{"compound": "triclinic Ge4SSe3", "space_group": "P-1, #2", "system": "tin atom occupying a sulfur lattice site, chemically ordered alloy", "method": "G0W0 from r²SCAN + r²SCAN+rVV10 relaxation energies", "remark": "a charge may not be stable; not converged with the cell's size; not checked against measurements", "ε(+4/+2) − Ev [eV]": 0.15}